{"formula": "CoBaP", "sg": "No. 129", "xc": "r2SCAN with spin–orbit coupling", "MAE per unit volume [MJ/m³]": -0.14, "E_MCA [meV per magnetic atom]": -0.062}
{"formula": "trivanadium tetrasulfide (V3S4)", "sg": "No. 12", "xc": "r2SCAN with spin–orbit coupling", "MAE per unit volume [MJ/m³]": 0.14, "E_MCA [meV per magnetic atom]": 0.033}
{"formula": "chalcopyrite copper iron disulfide", "xc": "r2SCAN with spin–orbit coupling", "MAE per unit volume [MJ/m³]": 0.20, "E_MCA [meV per magnetic atom]": 0.089}
{"formula": "MnZr6Sb2", "sg": "No. 189", "xc": "r2SCAN with spin–orbit coupling", "MAE per unit volume [MJ/m³]": 0.21, "E_MCA [meV per magnetic atom]": 0.25}
{"formula": "PtCo4Sc5", "sg": "No. 123", "xc": "r2SCAN with spin–orbit coupling", "MAE per unit volume [MJ/m³]": -0.11, "E_MCA [meV per magnetic atom]": -0.027}
{"formula": "scheelite gadolinium orthovanadate", "xc": "r2SCAN with spin–orbit coupling", "MAE per unit volume [MJ/m³]": -0.036, "E_MCA [meV per magnetic atom]": -0.016}
{"formula": "Ir4FeV5", "sg": "No. 123", "xc": "r2SCAN with spin–orbit coupling", "MAE per unit volume [MJ/m³]": 0.0030, "E_MCA [meV per magnetic atom]": 0.0013}
{"formula": "FeMgY2C", "sg": "No. 123", "xc": "r2SCAN with spin–orbit coupling", "MAE per unit volume [MJ/m³]": 0.045, "E_MCA [meV per magnetic atom]": 0.027}
{"formula": "Co7Fe2Sc3", "sg": "No. 166", "xc": "r2SCAN with spin–orbit coupling", "MAE per unit volume [MJ/m³]": 0.28, "E_MCA [meV per magnetic atom]": 0.032, "anisotropy field B_a [T]": 0.70, "hardness parameter κ": 0.59, "theoretical (BH)_max [kJ/m³]": 204}
{"formula": "CoLaP", "sg": "No. 109", "xc": "r2SCAN with spin–orbit coupling", "MAE per unit volume [MJ/m³]": 0.014, "E_MCA [meV per magnetic atom]": 0.0053}
{"formula": "Co5Zn2GeB2", "sg": "P4/mbm", "xc": "r2SCAN with spin–orbit coupling", "MAE per unit volume [MJ/m³]": 0.12, "E_MCA [meV per magnetic atom]": 0.019}
{"formula": "MnH2S2", "sg": "No. 12", "xc": "r2SCAN with spin–orbit coupling", "MAE per unit volume [MJ/m³]": 0.081, "E_MCA [meV per magnetic atom]": 0.040}
{"formula": "CrNi15Zn4", "sg": "P4/mmm", "xc": "r2SCAN with spin–orbit coupling", "MAE per unit volume [MJ/m³]": 0.0004, "E_MCA [meV per magnetic atom]": 0.00}
{"formula": "EuMg3SiN4", "sg": "I41/a", "xc": "r2SCAN with spin–orbit coupling", "MAE per unit volume [MJ/m³]": -1.23, "E_MCA [meV per magnetic atom]": -0.86}
{"formula": "Nb2MnIr5", "sg": "Amm2", "xc": "r2SCAN with spin–orbit coupling", "MAE per unit volume [MJ/m³]": 3.03, "E_MCA [meV per magnetic atom]": 2.2}
{"formula": "Pd9Mn2Sb", "sg": "No. 123", "xc": "r2SCAN with spin–orbit coupling", "MAE per unit volume [MJ/m³]": -0.12, "E_MCA [meV per magnetic atom]": -0.071}
{"formula": "PtPd4CrP", "sg": "No. 123", "xc": "r2SCAN with spin–orbit coupling", "MAE per unit volume [MJ/m³]": 1.35, "E_MCA [meV per magnetic atom]": 0.88, "anisotropy field B_a [T]": 8.5, "hardness parameter κ": 3.25, "theoretical (BH)_max [kJ/m³]": 32}
{"formula": "Rh2VTa", "sg": "No. 123", "xc": "r2SCAN with spin–orbit coupling", "MAE per unit volume [MJ/m³]": 0.15, "E_MCA [meV per magnetic atom]": 0.054}
{"formula": "CuCo4Ti3", "sg": "No. 166", "xc": "r2SCAN with spin–orbit coupling", "MAE per unit volume [MJ/m³]": 0.14, "E_MCA [meV per magnetic atom]": 0.023}
{"formula": "GaMnFe2", "sg": "No. 123", "xc": "r2SCAN with spin–orbit coupling", "MAE per unit volume [MJ/m³]": -0.71, "E_MCA [meV per magnetic atom]": -0.075}
{"formula": "Fe2V5", "sg": "No. 12", "xc": "r2SCAN with spin–orbit coupling", "MAE per unit volume [MJ/m³]": 0.055, "E_MCA [meV per magnetic atom]": 0.0044}
{"formula": "NiTi2B2", "sg": "No. 65", "xc": "r2SCAN with spin–orbit coupling", "MAE per unit volume [MJ/m³]": 0.015, "E_MCA [meV per magnetic atom]": 0.0050}
{"formula": "Co5Si2B", "sg": "No. 140", "xc": "r2SCAN with spin–orbit coupling", "MAE per unit volume [MJ/m³]": 0.40, "E_MCA [meV per magnetic atom]": 0.040, "anisotropy field B_a [T]": 1.3, "hardness parameter κ": 0.92, "theoretical (BH)_max [kJ/m³]": 118}
{"formula": "InPt9Fe2", "sg": "No. 123", "xc": "r2SCAN with spin–orbit coupling", "MAE per unit volume [MJ/m³]": -0.43, "E_MCA [meV per magnetic atom]": -0.24}